Computed values

compound  space group  functional  calculated lowest direct band-gap energy E_dir [eV]
TlSbF4  C2, monoclinic  HSE06  5.468
Y2ScNa3O6  C2/m  HSE06  6.171